Calculated properties

Calculations on ZrRu17 in C2/m (middle pair) with DFT-r2SCAN yield a shortest Zr–Zr distance of 3.728 Å.
With DFT-r2SCAN, we obtain for Zr₂Rh₂₅ in Immm, no. 71 (near configuration) a shortest Zr–Zr distance of 2.974 Å.
Calculations on La₅ZrZn₆Sn₆ in P3, no. 143 (two solute atoms far from each other) with DFT-r2SCAN yield a shortest Zr–Zr distance of 6.125 Å.
Calculations on ZrSc7Pt4Zn2 in C2/m (close pair) with DFT-r2SCAN yield a shortest Zr–Zr distance of 3.258 Å.
Calculations on ZrIn7S8 in P1 (middle pair) with DFT-PBEsol yield a shortest Zr–Zr distance of 3.426 Å.